Calculated properties

clean GaN(10-10), reaction Si2H6(g) → SiH3* + SiH3* (dissociative adsorption; SiH3 goes to the Ga atom and SiH3 to the N atom) at two bonded surface atoms (bare Ga and bare N), 1.32 nm² cell by r2SCAN+rVV10 => Si-Ga bond length of the newly formed bond in the product 2.40 Å, Si-N bond length of the newly formed bond in the product 1.73 Å